First-principles data

[GGA-PBEsol] CaCu5-type LaNi5 (P6/mmm): calculated density = 8.75 g/cc, Fermi-level density of states = 0.92 per eV per atom; vs experiment: density = 8.3 g/cm³ (CaCu5 type, X-ray density from lattice constants)
[r2SCAN meta-GGA] CoBe (Pm-3m, #221) (remark: the magnetic order is undecided): maximum local magnetic moment = 0.51 μ_B, magnetic polarization J = 0.31 T, abs(P(EF)) = 64 %, E(lowest non-FM order) − E(FM) = 3 meV per magnetic atom
[r2SCAN meta-GGA] KH2F3 (Immm, #71): calculated density = 1.82 g/cc, formation energy with respect to competing phases = 35 meV/atom, cohesive energy = 3.53 eV per atom; vs experiment: KH2F3 (phase not stated): density = 2.06 g/cm³
[r2SCAN meta-GGA] BiB3O6 (Pca21): magnetization M = 0.00 μB per atom